Calculated properties

With OFR2, we obtain for ZrNbGe2Sb2 [P4mm] a mean density of states in a window of roughly ±0.4 eV centred on EF of 0.311 states/eV per atom.

Calculations on the (001) surface of SrHN [Cmcm] (13.6 Å film) with HSE06 yield a VBM depth below vacuum of 3.2 eV.